DFT results

HSE06//r2SCAN+rVV10 gives initially unpassivated, dimerized silicon (100) in the buckled p(2×2) structure, after adsorbing 3.4 bromine atoms per nm² (1.18 nm² cell) (remark: r2SCAN+rVV10 missed its lab check on level shifts) a highest occupied state of the slab relative to the vacuum level of -5.86 eV and an absolute conduction band edge energy of the slab (vacuum scale) of -4.79 eV.
r2SCAN+rVV10 predicts that the etch step (*O)3Si(OCH3) + H2O(g) → (*O)3Si(OH) + CH3OH(g) (H2O replacing OCH3) on α-cristobalite SiO2(101) with 4.9 single silanols per nm² (1.63 nm² cell) has a slab HOMO energy vs. vacuum after reaction, with any gas-phase product removed of -8.03 eV, a lowest unoccupied orbital energy ε_LUMO of the slab relative to E_vac (post-step, any volatile product removed) of -1.50 eV and an outward surface dipole change per cell from before to after the step, with any gas-phase product removed of -0.01 e Å.